DFT results

According to DD-PBE0 on HSE06 geometries, the scandium–hydrogen complex (Sc$_{\mathrm{Zr}}$–H$_{\mathrm{i}}$) in monoclinic zirconium(IV) oxide (space group P2$_1$/c, #14) (charge -1, spin 1/2, about C1 symmetry, nucleus: O with 4 Zr at 2.16 to 2.28 Å, 3.98 Å from the atom with the most spin) (remark: this charge is never the stable one; the sign means little, as η is near 1) has a nuclear quadrupole coupling constant of ¹⁷O of -0.56 MHz.

According to HISS, O_i near the a-HfO$_2$/a-InGa$_3$Zn$_2$O$_8$ interface (inside the amorphous HfO$_2$ film, 3.1 Å off interface 1, +2 state bonded to 1 hafnium and 2 oxygen, -2 state bonded to 4 hafnium) (remark: one site in one model; shallow levels aren't counted; includes a wider rearrangement of the stack; the defect moves or rebonds away from this site; its depth differs with its charge) has a stable charge state at the a-InGa$_3$Zn$_2$O$_8$ VBM of 2 e and a thermodynamically stable charge state for E$_F$ at the a-InGa$_3$Zn$_2$O$_8$ CBM of -2 e.

At the r2SCAN meta-GGA level, a free-standing [2$\bar{1}$$\bar{1}$0] nanowire (d = 0.85 nm) of trigonal Ni$_2$Al$_3$ (space group P$\bar{3}$m1, #164) (17 atoms/cell, cell formula Al$_{10}$Ni$_7$) (remark: not checked against measurements) shows an energy per atom relative to the bulk crystal at 0 K (excess atoms referenced to Ni metal) of 0.867 eV atom⁻¹ and an excess energy normalised by nominal surface area (T = 0 K, extra atoms referred to nickel metal) of 2.20 J/m2.

At the r2SCAN meta-GGA level, an O atom (bonded to 2 In and 1 Ga; 2.96 Å from the defect) at interstitial H (charge -1; as H on metal; nearest metals Zn at 1.8 Å, In at 1.8 Å, Zn at 3.2 Å, Ga at 3.4 Å and Ga at 3.7 Å) in amorphous oxide with a metal composition of In:Ga:Zn = 4:1:1 (remark: such values missed their lab check; a learned potential made the glass; usually not the lowest form at this charge; includes a lasting rearrangement of the glass) shows a ¹⁷O quadrupolar coupling constant C_Q of 5.94 MHz and a quadrupolar asymmetry parameter η$_Q$ of 0.30.

According to RPBE on rescaled r2SCAN geometries, a freestanding (010) thin film (t = 0.67 nm) of orthorhombic nickel monosilicide (space group Pnma, #62) (slab of 4 atomic layers, ordered Cl adlayer (3.5 atoms/nm²) on the top surface) has a Fermi-level DOS normalized per conductor atom of 0.380 states/(eV atom).

According to r2SCAN meta-GGA, an O atom (bonded to 1 Ga and 2 Zn; 3.78 Å from the defect) at an O vacancy holding one H (charge -1; as H on metal; the missing O was bonded to 2 In and 1 Ga; nearest metals In at 1.9 Å, In at 2.1 Å, Ga at 2.4 Å, Ga at 3.3 Å and Ga at 3.4 Å) in amorphous oxide with a metal composition of In:Ga:Zn = 3:2:1 (remark: such values missed their lab check; a learned potential made the glass; it may ionize in a larger cell; metals trap two of the electrons, and in HSE06 such forms are almost never as stable as charge +1) has a ¹⁷O quadrupolar coupling constant C_Q of 5.12 MHz and a quadrupolar asymmetry parameter η$_Q$ of 0.76.

According to r2SCAN+rVV10//rev-vdW-DF2, the reaction Al(Me-amd)Cl* → AlCl* + Me-amd* on Al/Cu-terminated θ-CuAl2(101) (Me-amd: N,N'-dimethylacetamidinate) (remark: the same calculation in rev-vdW-DF2 missed its lab check; the surface itself rearranges; DFT didn't follow the whole path) has a reaction barrier measured from the adsorbed reactant of 0.61 eV.

At the DFT (PBEsol) level, Pt diffusion along the (11-21)[1-100] symmetric tilt grain boundary in hcp Ru (remark: the same calculation in r2SCAN missed its lab check) shows a relative energy of substitutional Pt, referenced to the most stable Pt state there of 0.00 eV and an energy of the Pt–vacancy complex on Ru sites above the most stable Pt configuration there of 1.91 eV.

According to HSE06 ΔSCF on r2SCAN+rVV10 geometries, a surface Zn atom (bonded to 4 O; 1.3 Å below the adsorbate-free surface's top heavy atom) beside adsorbed atomic O on hydroxylated wurtzite ZnO(0001), with 5.6 bridging OH per nm² (coverage 0.92 per nm²) (remark: the slab has an unscreened polarization field; the slab's own field lowers the top's lines by roughly 0.2 eV against the substrate's; its calibration, in a metal, may not carry over; a bond of the surface opens) has a Zn 2p3/2 binding energy (referenced to the vacuum level of the adsorbate-free surface, calibrated to one measured line) of 1024.88 eV.

According to optB88-vdW//rev-vdW-DF2, the reaction (CH3)2NNH2* → N(CH3)2* + NH2* on Ir(111) precovered with 1.9 (EtCp) per nm² (1.61 nm² cell) (remark: the same calculation in rev-vdW-DF2 missed its lab check on clean surfaces' barriers; any barrier to entering the layer is left out) has an E$_{TS}$ relative to the gas-phase reactant of -1.12 eV.

According to r2SCAN meta-GGA, an In atom (bonded to 5 O; 2.82 Å from the defect) at interstitial H (charge -1; as a hydroxyl; nearest metals In at 2.4 Å, Ga at 2.5 Å, In at 2.8 Å, In at 2.8 Å and In at 3.2 Å) in amorphous In-Ga-Zn oxide (In:Ga:Zn = 2:1:1) (remark: such values missed their lab check, which had only other elements; a learned potential made the glass; it may ionize in a larger cell; metals trap two of the electrons, and in HSE06 such forms are almost never as stable as charge +1; includes a lasting rearrangement of the glass) has an indium-115 quadrupolar coupling C_Q of 82 MHz and a quadrupolar asymmetry parameter η$_Q$ of 0.80.

At the r2SCAN on r2SCAN+rVV10 geometries level, an N atom (bonded to 2 C and Si, and to Ga of the surface) of intact adsorbed SiMe3(NMe2) on bare GaN (10$\bar{1}$0) substrate (1.01 nm⁻² coverage) (remark: at best metastable, as a reacted form is lower) shows an initial-state Bader charge of N (no core hole) of -1.45 e, a final-state Bader charge of N, including the core-hole charge of -1.29 e and a ΔN$_{Bader}$ of the adsorbate (core-hole state minus ground state, overestimates charge transfer) of 0.22.